Relaxed structures from a DFT study of Cu on Ga's site at the As core of the perfect 60° dislocation in GaAs (F-43m)

They can include metastable forms and reference structures, such as a clean host or a free molecule. Learned potentials proposed many of the starting structures, and made any amorphous part.

The defect in the dipole's cell (As288CuGa287, charge +1, net moment 1 μB), relaxed in r2SCAN:
576
Lattice="18.9511 -19.7375 -0.8986 22.6495 19.7375 0.508 0 0 16.0337" pbc="T T T"
As 24.821 -0.426 -0.225
As 16.037 -3.749 0.019
As 23.015 -3.701 0.006
Ga 18.288 -2.879 -0.041
Ga 25.321 -2.863 0.013
Ga 23.182 -6.164 0.136
As 20.651 -16.857 0.204
Ga 23.027 -16.02 0.205
As 23.192 -13.554 0.233
As 25.609 -10.266 0.232
Ga 20.929 -9.447 0.214
As 20.877 -6.986 0.151
As 27.961 -6.912 0.208
Ga 16.256 -6.189 0.195
As 30.34 -3.428 0.188
Ga 16.127 -16.043 0.259
As 16.283 -13.592 0.314
Ga 25.551 -12.755 0.261
Ga 18.581 -12.738 0.256
As 18.628 -10.282 0.253
Ga 27.954 -9.429 0.278
As 14.005 -7.057 0.341
Ga 30.303 -5.984 0.273
Ga 11.657 -3.071 0.285
Ga 14.067 -9.482 0.356
As 11.167 -0.69 0.398
As 11.782 -10.281 0.497
Ga 32.881 -2.734 0.491
Ga 9.474 -6.359 0.61
As 7.164 -7.045 0.718
As 40.445 -0.437 0.656
As 33.507 -0.314 0.733
Ga 35.916 0.447 0.686
As 9.471 -3.974 0.75
As 36.463 2.868 0.831
Ga 5.171 -2.851 0.88
Ga 1.221 0.443 1.038
Ga 32.14 3.975 1.004
Ga 34.445 7.05 0.951
As 5.74 -0.437 1.071
Ga 8.165 0.357 1.083
As 29.904 3.115 1.142
As 32.133 6.363 1.053
As 8.831 2.766 1.155
Ga 27.563 7.079 1.237
Ga 29.816 10.284 1.158
Ga 11.357 3.476 1.301
As 11.318 6.019 1.269
Ga 13.656 6.938 1.338
As 13.661 9.455 1.281
As 27.525 9.499 1.253
Ga 22.979 10.285 1.349
Ga 25.338 13.592 1.336
Ga 25.444 3.746 1.413
As 18.408 6.159 1.414
As 25.314 6.191 1.352
Ga 20.716 6.988 1.405
As 20.674 9.448 1.376
Ga 16.007 10.279 1.352
As 23.034 12.741 1.377
As 16.068 12.766 1.355
Ga 18.43 13.561 1.395
As 25.507 16.045 1.419
As 16.253 2.844 1.479
As 23.208 2.864 1.507
Ga 18.557 3.696 1.501
As 18.629 16.025 1.455
Ga 21.006 16.865 1.461
As 14.44 -0.528 1.594
As 21.343 -0.434 1.747
Ga 16.673 0.396 1.677
Ga 23.606 0.425 1.731
As 28.275 -0.352 1.775
As 19.494 -3.711 1.988
Ga 14.924 -2.935 2.037
Ga 21.776 -2.875 1.968
Ga 19.694 -6.166 2.14
As 26.607 -3.65 2.06
Ga 28.952 -2.764 2.119
Ga 30.271 0.909 2.066
As 17.205 -16.889 2.249
Ga 19.537 -16.019 2.212
Ga 22.038 -12.726 2.233
As 22.096 -10.262 2.219
Ga 24.423 -9.442 2.222
As 17.417 -7.008 2.2
As 24.391 -6.968 2.155
Ga 26.718 -6.129 2.185
As 19.712 -13.562 2.251
Ga 15.185 -12.74 2.326
As 15.205 -10.308 2.339
As 29.12 -10.312 2.302
Ga 17.483 -9.457 2.257
As 31.479 -6.881 2.309
As 12.746 -3.876 2.303
Ga 12.875 -6.287 2.371
Ga 10.64 -9.519 2.529
Ga 33.857 -6.117 2.454
As 34.018 -3.633 2.503
As 10.612 -7.12 2.587
Ga 36.455 -2.86 2.564
Ga 6.078 -6.207 2.748
As 36.973 -0.43 2.678
Ga 39.355 0.418 2.663
Ga 8.465 -3.087 2.801
Ga 32.575 0.733 2.781
As 6.165 -3.772 2.855
Ga 35.464 3.791 2.854
As 35.54 6.213 2.932
As 2.289 -0.412 3.043
As 33.173 3.088 2.975
As 9.076 -0.721 3.133
Ga 4.671 0.44 3.069
As 5.207 2.87 3.109
Ga 30.998 7.117 3.082
As 30.966 9.518 3.139
Ga 7.649 3.628 3.151
Ga 28.762 3.907 3.164
As 7.761 6.118 3.172
As 28.719 6.314 3.223
As 12.668 2.714 3.342
Ga 10.138 6.898 3.251
As 24.116 9.459 3.345
Ga 12.489 10.327 3.264
Ga 26.397 10.308 3.274
As 26.43 12.745 3.324
As 26.597 2.918 3.422
Ga 14.992 3.647 3.442
As 14.881 6.13 3.365
As 21.884 6.164 3.414
Ga 17.211 6.973 3.404
Ga 24.163 7.01 3.361
As 17.183 9.449 3.365
Ga 19.514 10.268 3.381
As 19.577 12.733 3.397
Ga 21.907 13.566 3.391
Ga 24.438 16.892 3.439
Ga 13.149 0.253 3.494
As 19.764 2.863 3.529
Ga 22.04 3.708 3.497
As 22.104 16.024 3.457
As 17.887 -0.442 3.727
Ga 20.151 0.417 3.721
Ga 27.041 0.503 3.724
As 24.818 -0.427 3.777
As 23.012 -3.702 4
Ga 18.337 -2.879 3.982
Ga 25.318 -2.864 4.014
Ga 23.18 -6.164 4.139
As 16.1 -3.75 4.057
As 20.643 -16.855 4.209
Ga 23.016 -16.01 4.207
As 23.187 -13.546 4.238
As 25.607 -10.262 4.237
Ga 20.928 -9.448 4.218
As 20.875 -6.987 4.152
As 27.96 -6.912 4.215
Ga 16.272 -6.197 4.208
As 30.339 -3.429 4.197
Ga 16.127 -16.043 4.265
As 16.281 -13.591 4.316
Ga 18.581 -12.741 4.261
Ga 25.547 -12.75 4.26
As 18.627 -10.285 4.255
Ga 27.953 -9.43 4.283
As 14.031 -7.1 4.34
Ga 30.302 -5.984 4.281
Ga 11.654 -3.065 4.337
Ga 14.081 -9.517 4.36
As 11.166 -0.691 4.444
As 11.787 -10.291 4.508
Ga 32.88 -2.734 4.5
Ga 9.478 -6.377 4.626
As 7.165 -7.052 4.727
As 40.423 -0.437 4.66
As 33.505 -0.314 4.743
Ga 35.918 0.448 4.696
As 9.476 -3.991 4.758
As 36.462 2.871 4.84
Ga 5.177 -2.858 4.886
Ga 1.184 0.449 5.035
Ga 32.14 3.97 5.011
Ga 34.446 7.041 4.961
As 5.721 -0.44 5.09
Ga 8.154 0.337 5.117
As 32.133 6.358 5.062
As 8.822 2.749 5.17
As 29.903 3.113 5.15
Ga 27.564 7.077 5.245
Ga 29.817 10.277 5.166
Ga 11.348 3.451 5.299
As 11.318 6.003 5.279
Ga 13.653 6.931 5.344
As 13.659 9.45 5.289
As 27.525 9.497 5.261
Ga 25.335 13.588 5.345
Ga 25.448 3.747 5.421
As 18.406 6.155 5.422
As 25.316 6.191 5.36
Ga 20.714 6.986 5.414
As 20.672 9.446 5.385
Ga 16.005 10.276 5.359
Ga 22.977 10.282 5.358
As 23.031 12.739 5.386
As 16.066 12.763 5.362
Ga 18.427 13.559 5.403
As 25.51 16.041 5.428
As 16.25 2.836 5.487
As 23.212 2.866 5.515
Ga 18.557 3.691 5.51
As 18.623 16.023 5.463
Ga 20.997 16.863 5.468
As 14.418 -0.539 5.641
Ga 16.668 0.386 5.693
Ga 23.623 0.428 5.741
As 21.366 -0.435 5.758
As 28.271 -0.352 5.782
As 19.537 -3.714 6.001
Ga 21.807 -2.876 5.979
Ga 19.707 -6.17 6.149
As 26.601 -3.65 6.066
Ga 14.956 -2.94 6.058
Ga 28.948 -2.764 6.127
Ga 30.269 0.907 6.073
Ga 19.536 -16.019 6.223
Ga 22.036 -12.725 6.243
As 22.092 -10.26 6.228
Ga 24.42 -9.442 6.229
As 17.432 -7.018 6.207
As 24.388 -6.968 6.162
Ga 26.715 -6.129 6.192
As 17.203 -16.885 6.259
As 19.71 -13.561 6.261
Ga 15.189 -12.751 6.336
As 29.119 -10.311 6.308
Ga 17.49 -9.466 6.265
As 31.478 -6.881 6.317
As 12.801 -3.95 6.267
As 15.214 -10.322 6.35
Ga 12.896 -6.354 6.362
Ga 10.642 -9.532 6.541
Ga 33.857 -6.118 6.462
As 34.018 -3.634 6.512
As 10.616 -7.134 6.602
Ga 36.455 -2.859 6.574
As 36.975 -0.43 6.689
Ga 39.358 0.421 6.679
Ga 6.08 -6.217 6.758
Ga 8.476 -3.126 6.823
Ga 32.573 0.732 6.792
As 6.168 -3.782 6.864
Ga 35.463 3.79 6.866
As 35.541 6.213 6.946
As 2.24 -0.409 7.036
Ga 4.591 0.46 7.041
As 33.172 3.088 6.986
As 5.19 2.877 7.107
Ga 7.631 3.648 7.146
Ga 30.998 7.111 7.091
As 30.967 9.511 7.147
As 9.018 -0.744 7.216
Ga 28.762 3.906 7.173
As 7.752 6.131 7.172
As 28.718 6.312 7.231
Ga 10.132 6.9 7.251
Ga 12.489 10.327 7.271
Ga 26.398 10.305 7.283
As 26.429 12.742 7.332
As 12.661 2.722 7.377
As 26.598 2.917 7.431
As 14.879 6.129 7.374
As 21.886 6.165 7.423
Ga 17.212 6.972 7.412
Ga 24.165 7.01 7.369
As 17.181 9.448 7.373
As 24.116 9.459 7.354
Ga 19.512 10.266 7.389
As 19.573 12.731 7.405
Ga 21.902 13.564 7.399
Ga 24.428 16.889 7.439
As 19.769 2.865 7.537
Ga 15.004 3.649 7.456
Ga 22.044 3.711 7.505
As 22.096 16.022 7.463
Ga 13.3 0.326 7.624
As 17.912 -0.442 7.728
Ga 20.171 0.42 7.725
Ga 27.043 0.502 7.735
As 24.822 -0.428 7.79
As 16.156 -3.764 8.043
As 23.016 -3.702 8.021
Ga 18.377 -2.877 7.986
Ga 25.322 -2.864 8.028
As 20.644 -16.854 8.222
Ga 23.017 -16.013 8.219
As 23.186 -13.548 8.249
As 25.605 -10.261 8.246
Ga 20.928 -9.448 8.23
As 20.877 -6.987 8.167
As 27.958 -6.911 8.222
Ga 16.284 -6.211 8.212
Ga 23.182 -6.165 8.151
As 30.338 -3.428 8.204
Ga 16.127 -16.041 8.278
As 16.281 -13.59 8.332
Ga 18.581 -12.74 8.273
Ga 25.546 -12.749 8.27
As 18.627 -10.284 8.27
Ga 27.951 -9.429 8.29
Ga 30.301 -5.984 8.289
Ga 11.744 -3.33 8.344
As 11.281 -0.926 8.307
Ga 14.089 -9.526 8.37
As 14.046 -7.115 8.35
As 11.789 -10.285 8.527
Ga 32.88 -2.733 8.509
As 7.163 -7.065 8.737
Ga 9.479 -6.404 8.651
As 40.431 -0.436 8.677
Ga 35.919 0.447 8.705
As 9.482 -4.018 8.785
As 33.508 -0.314 8.751
As 36.464 2.869 8.849
Ga 5.165 -2.86 8.883
As 5.618 -0.419 9.046
Ga 32.14 3.973 9.023
Ga 34.445 7.046 8.974
Ga 1.2 0.448 9.064
Ga 7.971 0.397 9.081
As 32.133 6.361 9.073
As 8.785 2.765 9.16
As 29.903 3.115 9.161
Ga 29.816 10.267 9.175
Ga 11.328 3.475 9.321
As 11.308 6.015 9.285
Ga 27.564 7.074 9.254
As 13.657 9.45 9.297
As 27.523 9.492 9.271
Ga 25.447 3.746 9.43
As 18.411 6.162 9.431
As 25.315 6.189 9.369
Ga 13.653 6.931 9.354
Ga 20.719 6.99 9.423
As 20.673 9.449 9.393
Ga 16.005 10.276 9.368
Ga 22.979 10.284 9.366
As 23.03 12.74 9.393
As 16.066 12.763 9.371
Ga 18.427 13.559 9.412
Ga 25.333 13.589 9.351
As 25.5 16.044 9.43
As 16.264 2.846 9.5
As 23.212 2.864 9.524
Ga 18.569 3.701 9.518
As 18.624 16.023 9.472
Ga 20.999 16.865 9.479
As 14.505 -0.525 9.674
Ga 16.736 0.407 9.7
As 21.363 -0.435 9.773
As 28.274 -0.352 9.792
Ga 23.621 0.426 9.752
As 19.525 -3.713 10.03
Ga 15.003 -2.969 10.017
Ga 21.799 -2.877 9.999
As 26.605 -3.65 10.078
Ga 28.95 -2.764 10.137
Ga 30.271 0.908 10.084
Ga 19.537 -16.018 10.235
As 22.094 -10.261 10.239
Ga 24.421 -9.443 10.24
As 17.427 -7.014 10.227
As 24.39 -6.968 10.173
Ga 19.703 -6.17 10.163
Ga 26.716 -6.129 10.202
As 17.204 -16.885 10.27
As 19.711 -13.56 10.272
Ga 22.037 -12.726 10.254
As 29.118 -10.304 10.316
Ga 17.488 -9.462 10.279
As 31.478 -6.879 10.325
As 12.887 -3.956 10.345
Ga 15.188 -12.742 10.352
As 15.21 -10.311 10.375
Ga 12.935 -6.343 10.383
Ga 33.857 -6.116 10.47
As 34.018 -3.633 10.52
Ga 10.646 -9.504 10.56
As 10.641 -7.101 10.63
Ga 36.456 -2.859 10.583
As 36.974 -0.429 10.699
Ga 39.357 0.42 10.691
Ga 6.067 -6.23 10.763
Ga 8.433 -3.112 10.829
As 11.167 -1.053 10.845
Ga 32.575 0.732 10.798
As 6.139 -3.801 10.863
Ga 35.465 3.79 10.874
As 33.174 3.087 10.994
As 35.543 6.211 10.954
As 8.809 -0.679 11.064
As 2.277 -0.41 11.064
Ga 4.65 0.453 11.101
As 5.198 2.88 11.124
Ga 31.001 7.121 11.102
Ga 7.633 3.65 11.16
Ga 28.763 3.911 11.183
As 7.753 6.134 11.185
As 28.722 6.319 11.241
As 30.974 9.524 11.159
Ga 10.13 6.91 11.264
Ga 12.489 10.329 11.279
Ga 26.395 10.301 11.292
As 26.42 12.735 11.34
As 12.646 2.754 11.386
As 26.599 2.92 11.44
As 14.879 6.131 11.381
As 21.885 6.164 11.432
Ga 17.212 6.973 11.421
Ga 24.165 7.009 11.378
As 17.182 9.449 11.382
As 24.114 9.456 11.363
Ga 19.513 10.267 11.398
As 19.575 12.732 11.414
Ga 21.905 13.566 11.408
Ga 13.142 0.329 11.525
As 19.77 2.864 11.547
Ga 15.004 3.649 11.467
Ga 22.045 3.71 11.514
As 22.102 16.024 11.473
Ga 24.435 16.893 11.453
Ga 20.167 0.419 11.742
Ga 27.045 0.505 11.745
As 17.907 -0.442 11.752
As 24.823 -0.426 11.8
As 23.016 -3.702 12.034
Ga 18.345 -2.88 12.017
Ga 25.322 -2.863 12.039
As 16.109 -3.752 12.082
Cu 11.656 -3.106 12.128
As 20.647 -16.855 12.232
Ga 23.021 -16.013 12.235
Ga 20.929 -9.448 12.24
As 20.877 -6.987 12.178
As 27.96 -6.911 12.232
Ga 16.272 -6.198 12.23
Ga 23.182 -6.165 12.162
As 30.339 -3.428 12.214
Ga 16.127 -16.04 12.288
As 16.282 -13.589 12.343
As 23.188 -13.549 12.26
Ga 18.582 -12.739 12.284
Ga 25.548 -12.749 12.284
As 18.627 -10.283 12.281
As 25.607 -10.262 12.256
Ga 27.952 -9.427 12.301
Ga 30.302 -5.983 12.298
Ga 14.084 -9.505 12.399
As 14.031 -7.091 12.401
As 11.792 -10.289 12.531
Ga 32.88 -2.734 12.518
Ga 9.509 -6.249 12.65
As 7.201 -7.005 12.742
As 40.436 -0.436 12.685
Ga 35.918 0.447 12.715
As 9.554 -3.837 12.809
As 33.505 -0.314 12.761
Ga 5.183 -2.854 12.896
As 36.464 2.87 12.858
Ga 32.14 3.972 13.03
Ga 34.447 7.043 12.98
As 5.771 -0.43 13.082
Ga 1.204 0.446 13.073
As 32.134 6.36 13.081
Ga 8.202 0.405 13.158
As 8.832 2.802 13.177
As 29.903 3.115 13.169
Ga 29.838 10.314 13.183
As 11.316 6.04 13.296
Ga 27.573 7.093 13.262
As 13.661 9.458 13.305
As 27.542 9.517 13.278
Ga 11.358 3.513 13.354
Ga 25.451 3.753 13.439
As 18.406 6.156 13.439
As 25.323 6.2 13.377
Ga 13.661 6.942 13.365
Ga 20.715 6.986 13.431
As 20.672 9.447 13.402
Ga 16.008 10.281 13.377
Ga 22.978 10.284 13.375
As 23.033 12.741 13.402
As 16.068 12.767 13.379
Ga 18.43 13.561 13.421
Ga 25.337 13.593 13.361
As 25.512 16.049 13.439
As 16.249 2.844 13.507
As 23.215 2.869 13.533
Ga 18.559 3.691 13.525
As 18.627 16.025 13.48
Ga 21.002 16.865 13.488
As 14.36 -0.533 13.586
Ga 16.623 0.391 13.671
As 21.365 -0.433 13.783
As 28.273 -0.351 13.802
Ga 23.622 0.43 13.763
As 19.52 -3.713 14.04
Ga 14.825 -2.961 14.006
Ga 21.795 -2.875 14.008
As 26.605 -3.65 14.088
Ga 28.951 -2.764 14.146
Ga 30.269 0.91 14.093
Ga 19.539 -16.019 14.244
As 22.095 -10.262 14.248
As 17.425 -7.01 14.236
As 24.391 -6.969 14.183
Ga 19.701 -6.169 14.173
Ga 26.717 -6.129 14.212
As 12.606 -3.848 14.195
As 17.206 -16.887 14.277
As 19.713 -13.561 14.281
Ga 22.039 -12.727 14.264
As 29.12 -10.302 14.327
Ga 17.487 -9.458 14.289
Ga 24.423 -9.444 14.251
As 31.48 -6.878 14.334
Ga 15.187 -12.741 14.362
As 15.211 -10.31 14.387
Ga 12.862 -6.243 14.39
Ga 10.636 -9.51 14.549
Ga 33.859 -6.116 14.479
As 34.02 -3.632 14.528
As 10.609 -7.11 14.608
Ga 36.458 -2.859 14.592
As 36.977 -0.43 14.707
Ga 39.362 0.419 14.698
Ga 6.08 -6.204 14.77
Ga 8.444 -3.079 14.833
Ga 32.572 0.733 14.809
As 6.151 -3.771 14.882
Ga 35.464 3.791 14.882
As 33.173 3.088 15.002
As 35.542 6.212 14.962
As 9.082 -0.722 15.134
As 2.3 -0.412 15.06
Ga 4.686 0.44 15.09
As 5.211 2.873 15.131
Ga 30.997 7.12 15.107
Ga 7.647 3.646 15.185
Ga 28.762 3.911 15.19
As 7.759 6.131 15.196
As 28.719 6.318 15.249
As 30.966 9.522 15.164
Ga 10.135 6.913 15.281
Ga 12.491 10.331 15.289
Ga 26.399 10.31 15.298
As 26.432 12.747 15.347
As 12.671 2.729 15.377
As 26.599 2.92 15.449
As 14.883 6.137 15.392
As 21.884 6.163 15.439
Ga 17.213 6.977 15.43
Ga 24.164 7.011 15.385
As 17.184 9.452 15.39
As 24.118 9.46 15.37
Ga 19.515 10.27 15.406
As 19.577 12.734 15.422
Ga 21.907 13.567 15.416
Ga 13.151 0.265 15.523
Ga 14.994 3.655 15.472
Ga 22.039 3.707 15.521
As 22.107 16.025 15.48
Ga 24.442 16.894 15.461
As 19.762 2.862 15.554
As 17.858 -0.44 15.729
Ga 20.132 0.412 15.732
Ga 27.042 0.504 15.754
